Computed values

Crystal	Symmetry	Case	Theory	Remark	Result
Li2CaZrAs4	P4mm	-	DFT (PBEsol)	-	DOS within ~0.4 eV of EF 0.272 states/eV per atom
PdNiGe	P4/nmm	Fe substituting for Ni, 12.5% Fe	HSE06 hybrid DFT	-	DOS within ~0.4 eV of EF 0.210 states/eV per atom
CoCuIn2	P4/mmm	neutral Co vacancy, 32-atom cell	DFT (PBEsol)	-	DOS within ~0.4 eV of EF 0.485 states/eV per atom; degree of spin polarisation around EF -3.16 %; maximum site-projected spin moment 0.815 μB
Cs2TaI6	Fm-3m, cubic	Te-on-I substitution (Te_I), site fraction 1/24	TPSS	-	DOS within ~0.4 eV of EF 0.674 states/eV per atom
Ga3Al3N4As2	P3m1	Pb substituting for Al (next to 3 N), 1 in 9	r2SCAN+SOC	-	DOS within ~0.4 eV of EF 0.077 states/eV per atom
Hf3GeCN	P-3m1, trigonal	-	r2SCAN meta-GGA	-	DOS within ~0.4 eV of EF 0.297 states/eV per atom
α-elemental tin	Fd-3m, cubic	-	optB88-vdW	-	DOS within ~0.4 eV of EF 0.105 states/eV per atom
D024 TiPt3	P63/mmc	-	TM	-	DOS within ~0.4 eV of EF 0.530 states/eV per atom
Ru5PtAg4Cu4	P-1	-	HSE06 hybrid DFT	-	DOS within ~0.4 eV of EF 0.599 states/eV per atom; mixing enthalpy with respect to C2/m Pt3Ag2Cu2 and C2/m Ru3Ag2Cu2 9.407 meV/atom
Ru3Rh2CoAl6	Immm, orthorhombic	neutral Rh vacancy defect (v_Rh), 24-atom supercell	HSE06 hybrid DFT	-	DOS within ~0.4 eV of EF 0.247 states/eV per atom
BaIn2Sb	P4mm, tetragonal	Ge-on-In substitution (Ge_In), site fraction 1/16	r2SCAN meta-GGA	-	DOS within ~0.4 eV of EF 0.304 states/eV per atom
Y2SiS	I41/amd, tetragonal	neutral S self-interstitial (S_i), 32-atom supercell	DFT (PBEsol)	-	DOS within ~0.4 eV of EF 0.261 states/eV per atom
Ti6GeSi2	P31m	neutral Ge vacancy, 54-atom cell	optB86b-vdW	-	DOS within ~0.4 eV of EF 0.810 states/eV per atom
Mn2AuC	R-3m, rhombohedral	Li-on-Au substitution (Li_Au), dopant: Li, 25%	DFT (PBEsol)	-	DOS within ~0.4 eV of EF 0.738 states/eV per atom; degree of spin polarisation around EF -4.15 %; M_tot per cell 17.86 μB; maximum site-projected spin moment 2.294 μB
RhPdCu6	P4/mmm, tetragonal	neutral Pd vacancy defect (v_Pd), 32-atom supercell	HSE06 hybrid DFT	-	DOS within ~0.4 eV of EF 0.351 states/eV per atom
CoPt2Ni2	I4mm, tetragonal	neutral Co antisite on the Ni site (Co_Ni) (next to 4 Co, 4 Ni and 4 Pt), 25-atom supercell	DFT (PBEsol)	-	DOS within ~0.4 eV of EF 1.294 states/eV per atom; degree of spin polarisation around EF -44.82 %; M_tot per cell 19.75 μB; maximum site-projected spin moment 1.882 μB
CoPd3Si4	Pm	Ga substituting for Si (site 4 of 4), 1 in 16	DFT (PBEsol)	-	DOS within ~0.4 eV of EF 0.246 states/eV per atom
La8Si5As	I-4, tetragonal	neutral Si vacancy defect (v_Si) (site 1 of 2), 28-atom supercell	r2SCAN meta-GGA	-	DOS within ~0.4 eV of EF 0.783 states/eV per atom
ZnIn2	Fm-3m, cubic	Tl-on-In substitution (Tl_In), site fraction 1/16	r2SCAN meta-GGA	doubtful	DOS within ~0.4 eV of EF 0.300 states/eV per atom
Zr4SiC2	Cmcm, orthorhombic	P-on-C substitution (P_C), site fraction 1/8	DFT (PBEsol)	doubtful: it relaxed to a cell whose proportions differ from the given one's by over 8%	DOS within ~0.4 eV of EF 0.488 states/eV per atom
Ag2CuAl4	Cm	-	HSE06 hybrid DFT	-	DOS within ~0.4 eV of EF 0.259 states/eV per atom
Ru4Rh3Co5	P3m1, trigonal	Pd-on-Ru substitution (Pd_Ru) (site 1 of 4), dopant: Pd, 8.33%	HSE06 hybrid DFT	-	DOS within ~0.4 eV of EF 0.565 states/eV per atom; degree of spin polarisation around EF -8.28 %; M_tot per cell 43.41 μB; maximum site-projected spin moment 2.343 μB
ZrMoCr2C2	P4mm	-	DFT (PBEsol)	-	DOS within ~0.4 eV of EF 0.608 states/eV per atom; arithmetic mean of the Voigt and Reuss shear moduli 146.0 GPa; Young's modulus (Voigt–Reuss–Hill average) 369.1 GPa; C11 430.1 GPa; C12 235.2 GPa; C13 128.4 GPa
ordered Ge2.5Si4.5C	Pmm2, orthorhombic	Ga-on-Ge substitution (Ga_Ge) (next to 1 C), site fraction 1/20	DFT (PBEsol)	-	DOS within ~0.4 eV of EF 0.084 states/eV per atom